First-principles data

TiSi2 (space group Fddd), off-center B on Ti's site, with a the shortest axis and c the longest / PBEsol (remark: not checked against measurements) / defect formation energy relative to the lowest-energy B site at the Ti-rich limit where a native defect becomes spontaneous 4.64 eV / defect formation energy relative to the lowest-energy B site at the Si-rich limit where a native defect becomes spontaneous 1.11 eV / formation energy relative to the most stable B site, at the midpoint of the chemical potential range 2.88 eV
orthorhombic ZrSi$_2$ (zirconium disilicide) (space group #63), boron incorporated on the silicon sublattice, 4c silicon site, first neighbor another silicon atom 2.60 Å away / r2SCAN (remark: not checked against measurements) / defect formation energy relative to the lowest-energy B site at the Zr-rich limit where a native defect becomes spontaneous 1.36 eV / defect formation energy relative to the lowest-energy B site at the Si-rich limit where a native defect becomes spontaneous 1.36 eV / formation energy relative to the most stable B site, at the midpoint of the chemical potential range 1.36 eV